First-principles data

SrO2 (space group Cmcm) by DFT (PBEsol) -> orientationally averaged effective hole mass (harmonic average) 1.512 m_e
Ce2TeI2, freestanding sheet, parallel bilayer, I-on-Te stacking by PBE+D3(BJ) -> electronic DOS in a window of about ±0.2 eV centered on the Fermi energy 2.595 states/eV per atom, spin polarisation in the vicinity of the Fermi level 80.92 %, largest local spin magnetic moment μ_spin 1.035 μB, interlayer binding energy Eb of the two sheets 0.267 J m⁻²
Sc2TaNbO8 (space group P-1), m/n superlattice, m = 2, n = 2 by DFT-LDA -> atomic volume 11.1 Å³ per atom
GeBi2SeTe3, freestanding sheet, bilayer, one layer rotated by 180°, Se directly above Bi by rVV10 -> calculated band-gap energy 0.00 eV
Sc4AlGaN6 (space group Pmmm), 1 + 1 superlattice by DFT (PBE) -> orientationally averaged effective hole mass (harmonic average) 0.406 m_e
In2Al2AsSb3 (space group Pmm2) by DFT (PBE) -> a-axis length 4.451 Å, b lattice parameter 8.950 Å, c-axis length 6.297 Å, crystallographic density Dx 4.792 g/cm3, average distance from each atom to its closest neighbor 2.663 Å, average distance from Al to its 4 nearest neighbors 2.668 Å
FeRuCo3Ni3 (space group Pmm2), m/n superlattice, m = 2, n = 2 by PET-OMat-S (machine-learned potential) -> Hill-averaged shear modulus GH 90.08 GPa, E_VRH 230.7 GPa
NbS2, freestanding sheet, 180°-twisted bilayer, S-on-S stacking by DFT (r2SCAN) -> calculated band-gap energy 0.00 eV